First-principles data

kravtsovite (Ag₂PdS), compare: mixture by BEEF-vdW against the same mixture relaxed again => formation energy from competing phases (BEEF-vdW) 35 meV atom⁻¹
CaYSi2 [Amm2], compare: mixture by BEEF-vdW against the same mixture relaxed again => formation energy from competing phases (BEEF-vdW) 44 meV atom⁻¹